First-principles data

According to PET-OMat-S (machine-learned potential), Cr3Si in Fm-3m has a lowest optical phonon at the zone centre (negative if imaginary) of 182.8 cm⁻¹.